DFT results

The (100) surface of Ta3MnRu4 in P4/mmm was studied in RPBE, where its ΔE_ads of undissociated H2O at the RPBE level equals -0.64 eV.
Within r2SCAN+U+rVV10, tetragonal Ta2VO6 in P42/mnm is found to have a highest magnetic moment on any atom of 2.13 Bohr magnetons, a spontaneous magnetization of 0.00 T and an energy change from FM to the most stable non-FM ordering of -10 meV per magnetic atom.
Within DFT-r2SCAN, monoclinic InIr2O6 in P21/m is found to have a {0001} Wulff area fraction of 2.4 %.
GeSb4Te4 in P-3m1 was studied in r2SCAN+rVV10, where its magnetic moment per atom equals 0.00 μB per atom.
Within DFT-HSE06, monoclinic Li2Ba2HfSe5 in C2/m is found to have a formation energy of -1.80 eV atom⁻¹.
A (001)-oriented surface of monoclinic Sc2Hf2N3 in C2/m was studied in DFT-r2SCAN, where its E_surf equals 1.76 J m-2.
Within DFT-r2SCAN, cubic trimolybdenum heptaantimonide in Im-3m is found to have an average volume per atom of 22.3 A^3/atom.
The (100) surface of Fe3CoGa in Cm was studied in DFT-r2SCAN, where its r²SCAN adsorption energy of H equals -0.59 eV, its r²SCAN adsorption energy of N equals -0.69 eV and its hydrogen adsorption energy minus nitrogen adsorption energy with the r2SCAN meta-GGA functional equals 0.098 eV.
Lu2W3O12 in Pbcn was studied in DFT-r2SCAN, where its average volume per atom equals 20.2 A^3/atom.
Within DFT-r2SCAN, AlSbO4 in Cmmm is found to have an average volume per atom of 10.2 A^3/atom.
Within r2SCAN+rVV10, a neutral Ag vacancy in AgTe2 in C2/m (Ag-rich) is found to have a formation energy E_f of 0.33 eV.
VNi6Ge in P4/mmm was studied in DFT-r2SCAN, where its bulk modulus B equals 221 GPa.